* splitting of SiH3-OH at its Si-O bond by HF with water as the solvent, plus 3 explicit H2O, etchant conc. 1 M, proceeding associatively: PBE0-D3(BJ)/SMD//B3LYP-D4 (remark: this method missed its lab check; the change with temperature is unreliable) log10 of the Eyring rate per bond in s⁻¹ (80 °C, 1 mol/L of etchant) 4.1
* aqueous Zr–O hydrolysis (cluster: Zr(OH)3-OZr(OH)3, model for: ZrO2, reagent: H2O, assisting species: NH3), hydrolytic pathway, 1 M etchant, 3 added explicit waters: PBE0-D3(BJ)/SMD//B3LYP-D4 (remark: this method missed its lab check; the change with temperature is unreliable; rough, as its top isn't a saddle; the metal has fewer neighbors than in many solids, so may react far more easily than its film; the metal may hold too few waters; ωB97M-V's barriers on metals are below measured ones; forms with a further bridge, which can be much lower, were left out) log10 of the Eyring rate per bond in s⁻¹ (80 °C, 1 mol/L of etchant) 7.2
* aqueous H2O2 etch step on an oxidized Ge nitride surface (cluster Ge(OH)3-NH2, Ge-N bond broken, O-O bond kept), plus 3 explicit H2O, etchant conc. 1 M, proceeding associatively: PBE0-D3(BJ)/SMD//B3LYP-D4 (remark: this method missed its lab check; the change with temperature is unreliable) log10 of the Eyring rate per bond in s⁻¹ (80 °C, 1 mol/L of etchant) 5.2
* Si-N bond scission by aqueous H3PO4 in Si(NH2)F2-N(SiH3)2 (a model cluster for Si3N4), plus 3 explicit H2O, etchant conc. 1 M, proceeding associatively: ωB97M-V/C-PCM//B3LYP-D4 (remark: this method missed its lab check; the change with temperature is unreliable; ωB97M-V's Si-N barriers are far below those from measured etch rates) log10 of the Eyring rate per bond in s⁻¹ (80 °C, 1 mol/L of etchant) 5.1, log10 of the Eyring rate per bond in s⁻¹ (160 °C, 1 mol/L of etchant) 4.4
* breaking of the Si–N bond by an aqueous F⁻ ion in a Si(OSiH3)2(OH)-NHSiH3 cluster representing silicon oxynitride, plus 3 explicit H2O, etchant conc. 1 M, proceeding associatively: r2SCAN-D4/SMD//B3LYP-D4 (remark: this method missed its lab check; the change with temperature is unreliable; ωB97M-V's Si-N barriers are far below those from measured etch rates) log10 of the Eyring rate per bond in s⁻¹ (80 °C, 1 mol/L of etchant) 3.5
* Si–O bond cleavage in Si(OSiH3)2(OH)-OSiH3 (SiO2 cluster model) by OH⁻ and N(CH3)4⁺ in aqueous solution, associative route in 1 M pre-associated etchant with 3 extra explicit solvent waters: ωB97M-V/C-PCM//B3LYP-D4 (remark: this method missed its lab check; the change with temperature is unreliable) log10 of the Eyring rate per bond in s⁻¹ (80 °C, 1 mol/L of preassociated etchant) 2.6
* aqueous HO2⁻ etch step that breaks the Al-N bond of the AlN model cluster Al(OH)2(H2O)-NHAl(OH)2(H2O) but not the etchant's O-O bond, 3 additional explicit waters, etchant concentration 1 mol/L, via initial coordination of the entering group to the metal: PBE0-D3(BJ)/SMD//B3LYP-D4 (remark: this method missed its lab check; the change with temperature is unreliable; the metal has fewer neighbors than in many solids, so may react far more easily than its film; the metal may hold too few waters; ωB97M-V's barriers on metals are below measured ones; forms with a further bridge, which can be much lower, were left out) log10 of the Eyring rate per bond in s⁻¹ (80 °C, 1 mol/L of etchant) 2.3
* Si-N bond scission by aqueous H2SO4 in SiF3-N(SiH3)2 (a model cluster for Si3N4), associative route in 1 M pre-associated etchant with 3 extra explicit solvent waters: r2SCAN-D4/SMD//B3LYP-D4 (remark: this method missed its lab check; the change with temperature is unreliable; ωB97M-V's Si-N barriers are far below those from measured etch rates) log10 of the Eyring rate per bond in s⁻¹ (80 °C, 1 mol/L of preassociated etchant) 3.9, log10 of the Eyring rate per bond in s⁻¹ (160 °C, 1 mol/L of preassociated etchant) 3.8
* the aqueous cleavage of the Si-Ge bond of Si(SiH3)2(OH)-GeH3 (a cluster model of SiGe) by OH⁻, 3 further explicit waters, etchant at 1 mol/L, direct path with no adduct: r2SCAN-D4/SMD//B3LYP-D4 (remark: this method missed its lab check; the change with temperature is unreliable; ωB97M-V's barriers for Ge and SiGe are far above those from measured etch rates) log10 of the Eyring rate per bond in s⁻¹ (80 °C, 1 mol/L of etchant) 3.7
* aqueous reaction in which the HO2⁻ anion oxidizes the germanium–tin bond of the GeSn model cluster Ge(OH)3-SnH3, multistep oxidation in 1 M etchant with 3 extra explicit solvent waters: ωB97M-V/C-PCM//B3LYP-D4 (remark: this method missed its lab check; the change with temperature is unreliable) log10 of the Eyring rate per bond in s⁻¹ (80 °C, 1 mol/L of etchant) 5.1
* cleavage of the Si–O bond by aqueous F⁻ in the Si(OH)3-OSi(OSiH3)3 cluster model of SiO2, plus 3 explicit H2O, etchant conc. 1 M, proceeding associatively: ωB97M-V/C-PCM//B3LYP-D4 (remark: this method missed its lab check; the change with temperature is unreliable) log10 of the Eyring rate per bond in s⁻¹ (80 °C, 1 mol/L of etchant) 5.0
* cleavage of the Sn–O bond by aqueous F⁻ in the Sn(OH)3-OSn(OH)3 cluster model of SnO2, 4 additional explicit waters, etchant concentration 1 mol/L, via initial coordination of the entering group to the metal: ωB97M-V/C-PCM//B3LYP-D4 (remark: this method missed its lab check; the change with temperature is unreliable; the metal has fewer neighbors than in many solids, so may react far more easily than its film; the metal may hold too few waters; ωB97M-V's barriers on metals are below measured ones; forms with a further bridge, which can be much lower, were left out) log10 of the Eyring rate per bond in s⁻¹ (80 °C, 1 mol/L of etchant) 5.3
* neutral Si–N bond hydrolysis in Si(NH2)3–NHSi(CH3)3 (SiCN cluster model) in water, associative route in pure H₂O, 3 explicit waters in addition to the reactants: LC-ωPBE-D3(BJ)/SMD//B3LYP-D4 (remark: this method missed its lab check; the change with temperature is unreliable; ωB97M-V's Si-N barriers are far below those from measured etch rates) log10 of the Eyring rate per bond in s⁻¹ (80 °C, in pure water) 0.3, log10 of the Eyring rate per bond in s⁻¹ (160 °C, in pure water) 0.9
* the aqueous cleavage of the Si-O bond of Si(OH)3-OAl(OH)2(H2O) (a cluster model of a silicate of Al) by water (helped by H3PO4), 3 further explicit waters, etchant at 1 mol/L, associative path: ωB97M-V/C-PCM//B3LYP-D4 (remark: this method missed its lab check; the change with temperature is unreliable; the metal has fewer neighbors than in many solids, so may react far more easily than its film; the metal may hold too few waters; forms with a further bridge, which can be much lower, were left out) log10 of the Eyring rate per bond in s⁻¹ (80 °C, 1 mol/L of etchant) 0.6, log10 of the Eyring rate per bond in s⁻¹ (160 °C, 1 mol/L of etchant) 0.5
* cleavage of the Si–H bond in the Si(OSiH3)3–H cluster model of native silicon oxide by OH⁻ in aqueous solution, plus 3 explicit H2O, etchant conc. 1 M, proceeding associatively: DLPNO-CCSD(T)/CBS//B3LYP-D4 plus ωB97M-V/SMD solvation (remark: this method missed its lab check; the change with temperature is unreliable) log10 of the Eyring rate per bond in s⁻¹ (80 °C, 1 mol/L of etchant) 2.6
* the aqueous cleavage of the Si-Si bond of SiH(GeH3)2-SiH3 (a cluster model of SiGe) by OH⁻, 3 further explicit waters, etchant at 1 mol/L, associative path: LC-ωPBE-D3(BJ)/SMD//B3LYP-D4 (remark: this method missed its lab check; the change with temperature is unreliable) log10 of the Eyring rate per bond in s⁻¹ (80 °C, 1 mol/L of etchant) -0.8
* aqueous cleavage of the Si-Si bond of Si(SiH3)(NH2)(OH)-SiH3 (a cluster model of silicon with nitrogen) by OH⁻, plus 3 explicit H2O, etchant conc. 1 M, proceeding associatively: DLPNO-CCSD(T)/CBS//B3LYP-D4 plus ωB97M-V/SMD solvation (remark: this method missed its lab check; the change with temperature is unreliable) log10 of the Eyring rate per bond in s⁻¹ (80 °C, 1 mol/L of etchant) 4.5
* aqueous-phase reaction of OH⁻ with Si(OH)3-SiH3 (Si cluster model) that breaks the Si-Si bond, plus 4 explicit H2O, etchant conc. 1 M, proceeding associatively: DLPNO-CCSD(T)/CBS//B3LYP-D4 plus ωB97M-V/SMD solvation (remark: this method missed its lab check; the change with temperature is unreliable) log10 of the Eyring rate per bond in s⁻¹ (80 °C, 1 mol/L of etchant) 3.9
* aqueous-phase oxidation of GeH2(OH)-TeGeH3 (a model cluster for GeTe) with Br2 at the Ge-Te bond, multistep oxidation in 1 M etchant with 3 extra explicit solvent waters: r2SCAN-D4/SMD//B3LYP-D4 (remark: this method missed its lab check; the change with temperature is unreliable; rough, as its top isn't a saddle) log10 of the Eyring rate per bond in s⁻¹ (80 °C, 1 mol/L of etchant) 6.7
* the aqueous cleavage of the Sn-O bond of Sn(CH3)(OH)2-OSn(OH)2CH3 (a cluster model of a tin-oxo resist) by HCl, 3 further explicit waters, etchant at 1 mol/L, its parts already together, a path on which the metal first binds the new group: PBE0-D3(BJ)/SMD//B3LYP-D4 (remark: this method missed its lab check; the change with temperature is unreliable; the metal has fewer neighbors than in many solids, so may react far more easily than its film; the metal may hold too few waters; ωB97M-V's barriers on metals are below measured ones; forms with a further bridge, which can be much lower, were left out) log10 of the Eyring rate per bond in s⁻¹ (80 °C, 1 mol/L of preassociated etchant) 9.3
* the aqueous cleavage of the Si-O bond of Si(OSiH3)F2-OSiH3 (a cluster model of SiO2) by water (helped by acetic acid), 3 further explicit waters, etchant at 1 mol/L, associative path: LC-ωPBE-D3(BJ)/SMD//B3LYP-D4 (remark: this method missed its lab check; the change with temperature is unreliable) log10 of the Eyring rate per bond in s⁻¹ (80 °C, 1 mol/L of etchant) 4.4
* aqueous cleavage of the Si-O bond of Si(OH)3-OSO2OH (a cluster model of SiO2 in sulfuric acid) by water (helped by H3PO4), plus 3 explicit H2O, etchant conc. 1 M, proceeding associatively: ωB97M-V/C-PCM//B3LYP-D4 (remark: this method missed its lab check; the change with temperature is unreliable) log10 of the Eyring rate per bond in s⁻¹ (80 °C, 1 mol/L of etchant) 6.3, log10 of the Eyring rate per bond in s⁻¹ (160 °C, 1 mol/L of etchant) 6.2
* the aqueous cleavage of the Si-Si bond of Si(SiH3)3-SiH3 (a cluster model of silicon) by HF, 3 further explicit waters, etchant at 1 mol/L, associative path: PBE0-D3(BJ)/SMD//B3LYP-D4 (remark: this method missed its lab check; the change with temperature is unreliable) log10 of the Eyring rate per bond in s⁻¹ (80 °C, 1 mol/L of etchant) -10.4
* aqueous cleavage of the Si-O bond of Si(CH3)3-OSi(OH)3 (a cluster model of a silylated oxide or low-k film) by water (helped by NH3), explicit solvation by 3 extra waters, 1 molar etchant, direct channel, not via an adduct: r2SCAN-D4/SMD//B3LYP-D4 (remark: this method missed its lab check; the change with temperature is unreliable) log10 of the Eyring rate per bond in s⁻¹ (80 °C, 1 mol/L of etchant) -1.0
* aqueous cleavage of the Si-O bond of SiF3-OSi(CH3)3 (a cluster model of a silylated oxide or low-k film) by water (helped by H3PO4), plus 3 explicit H2O, etchant conc. 1 M, proceeding associatively: ωB97M-V/C-PCM//B3LYP-D4 (remark: this method missed its lab check; the change with temperature is unreliable) log10 of the Eyring rate per bond in s⁻¹ (80 °C, 1 mol/L of etchant) 0.3, log10 of the Eyring rate per bond in s⁻¹ (160 °C, 1 mol/L of etchant) 0.5
* Si–N bond-breaking reaction between OH⁻ and a cluster mimicking silicon nitride (Si(OH)3-NH2) under aqueous conditions, plus 3 explicit H2O, etchant conc. 1 M, proceeding associatively: LC-ωPBE-D3(BJ)/SMD//B3LYP-D4 (remark: this method missed its lab check; the change with temperature is unreliable; ωB97M-V's Si-N barriers are far below those from measured etch rates) log10 of the Eyring rate per bond in s⁻¹ (80 °C, 1 mol/L of etchant) 4.1
* water-induced Si–H bond rupture in SiH(GeH3)2–H, a cluster model for SiGe, in aqueous solution, 3 additional explicit water molecules, pure water, direct pathway without an adduct: r2SCAN-D4/SMD//B3LYP-D4 (remark: this method missed its lab check; the change with temperature is unreliable) log10 of the Eyring rate per bond in s⁻¹ (80 °C, in pure water) -5.6, log10 of the Eyring rate per bond in s⁻¹ (160 °C, in pure water) -3.8
* the aqueous cleavage of the Ga-Sb bond of GaCl2(H2O)-SbH2 (a cluster model of GaSb) by HF, 3 further explicit waters, etchant at 1 mol/L, a path on which the metal first binds the new group: LC-ωPBE-D3(BJ)/SMD//B3LYP-D4 (remark: this method missed its lab check; the change with temperature is unreliable; the metal has fewer neighbors than in many solids, so may react far more easily than its film; the metal may hold too few waters; ωB97M-V's barriers on metals are below measured ones) log10 of the Eyring rate per bond in s⁻¹ (80 °C, 1 mol/L of etchant) 2.1
* OH⁻-induced rupture of the Si–H bond of Si(OH)F2-H in aqueous media, plus 3 explicit H2O, etchant conc. 1 M, proceeding associatively: ωB97M-V/C-PCM//B3LYP-D4 (remark: this method missed its lab check; the change with temperature is unreliable) log10 of the Eyring rate per bond in s⁻¹ (80 °C, 1 mol/L of etchant) 1.9
* the aqueous cleavage of the Ge-Si bond of GeH(SiH3)F-SiH3 (a cluster model of SiGe) by F⁻, 3 further explicit waters, etchant at 1 mol/L, associative path: LC-ωPBE-D3(BJ)/SMD//B3LYP-D4 (remark: this method missed its lab check; the change with temperature is unreliable; ωB97M-V's barriers for Ge and SiGe are far above those from measured etch rates) log10 of the Eyring rate per bond in s⁻¹ (80 °C, 1 mol/L of etchant) -12.7
* rupture of the silicon–oxygen bond of the low-k organosilicate model compound Si(CH3)2(OH)-OSi(OH)3 by the F⁻ anion in an aqueous medium, explicit solvation by 3 extra waters, 1 molar etchant, direct channel, not via an adduct: LC-ωPBE-D3(BJ)/SMD//B3LYP-D4 (remark: this method missed its lab check; the change with temperature is unreliable; a lower path may exist) log10 of the Eyring rate per bond in s⁻¹ (80 °C, 1 mol/L of etchant) -5.9
* splitting of the Si–Si linkage in SiH(SiH3)2-SiH3 (a molecular model of silicon) by the combined action of HF and H3O⁺ in water, associative route in 1 M pre-associated etchant with 3 extra explicit solvent waters: ωB97M-V/C-PCM//B3LYP-D4 (remark: this method missed its lab check; the change with temperature is unreliable) log10 of the Eyring rate per bond in s⁻¹ (80 °C, 1 mol/L of preassociated etchant) -14.3